First-principles data

B2 TiRu (space group Pm-3m) / DFT-PBEsol / density of states N(E) averaged over approximately E_F ± 0.2 eV: 0.263 states/eV per atom / mean Fermi velocity ⟨v_F⟩: 6.892 10⁵ m/s / polycrystalline shear modulus in the Voigt-Reuss-Hill approximation: 117.2 GPa / isotropic Young's modulus in the Voigt–Reuss–Hill (VRH) scheme: 301.6 GPa / single-crystal elastic constant C11: 452.4 GPa / single-crystal elastic constant C12: 126.4 GPa
Y2Ni2GeSi (space group P-6m2) / r2SCAN+SOC / density of states N(E) averaged over approximately E_F ± 0.2 eV: 0.883 states/eV per atom